{"formula": "cobalt nickel phosphide CoNi3P2", "sg": "Ibam", "xc": "r²SCAN", "elastic stiffness constant C11 [GPa]": 280, "elastic stiffness constant C12 [GPa]": 153, "elastic stiffness constant C13 [GPa]": 148, "elastic stiffness constant C22 [GPa]": 394, "elastic stiffness constant C23 [GPa]": 150, "elastic stiffness constant C33 [GPa]": 280}
{"formula": "C12H11Br4NO2", "sg": "P21", "xc": "r²SCAN+rVV10", "V/N [Å^3/atom]": 11.8}